Er(0001)/GaSb(110) interface | r²SCAN+rVV10 (remark: this method failed a lab check: work of separation) | work of separation 2.15 J m⁻²
Ia-3 Lu2O3(100) on F-43m GaN(100) | r²SCAN+rVV10 | work of separation 2.95 J m⁻² | shortest interatomic distance across the interface 1.85 Å | interface dipole Δ -0.79 eV
Mg$_{2}$Sn(111)/LaSeF(0001) interface | r²SCAN+rVV10 | work of separation 0.67 J m⁻² | shortest interatomic distance across the interface 1.93 Å | interface dipole Δ 0.49 eV
Fm-3m PbSe(100) on Fm-3m NiO(100) | r²SCAN+rVV10 | work of separation 0.94 J m⁻² | shortest interatomic distance across the interface 2.76 Å | interface dipole Δ -0.55 eV
Amm2 KNbO3(010) on P21/c Pb2O3(100) | r²SCAN+rVV10 | work of separation 0.64 J m⁻² | shortest interatomic distance across the interface 2.66 Å | interface dipole Δ -0.07 eV
R-3c RhF3(0001) on P63/mmc BN(0001) | r²SCAN+rVV10 | work of separation 0.45 J m⁻² | shortest interatomic distance across the interface 2.20 Å | interface dipole Δ 3.48 eV
Co$_{2}$AlSi$_{2}$(11$\bar{2}$0)/hexagonal MoS$_{2}$(0001) interface | r²SCAN+rVV10 (remark: this method failed a lab check: work of separation) | work of separation 0.82 J m⁻²
SrBi$_{2}$O$_{4}$(100)/RbTmO$_{2}$(10$\bar{1}$4) interface | r²SCAN+rVV10 | work of separation 0.48 J m⁻² | shortest interatomic distance across the interface 2.56 Å | interface dipole Δ 0.62 eV
P63/mmc BaAgSb(0001) on F-43m AlAs(111)A | r²SCAN+rVV10 | work of separation 0.60 J m⁻² | shortest interatomic distance across the interface 3.20 Å | interface dipole Δ -1.84 eV
La(111)/Mg-terminated cubic perovskite-type KMgF$_{3}$(001) interface | r²SCAN+rVV10 (remark: this method failed its lab check) | work of separation 0.74 J m⁻² | W$_{adh}$ (upper limit 2 × metal surface energy) 0.74 J m⁻² | contact angle 97 °
Mo(110)/CuAl2-type Ni$_{2}$B(101) interface | r²SCAN+rVV10 (remark: this method failed its lab check) | work of separation 4.88 J m⁻² | W$_{adh}$ (upper limit 2 × metal surface energy) 4.88 J m⁻² | contact angle 63 °
SrCl$_{2}$(111)/HfS$_{2}$(0001) interface | r²SCAN+rVV10 | work of separation 0.17 J m⁻² | shortest interatomic distance across the interface 3.28 Å | interface dipole Δ -0.08 eV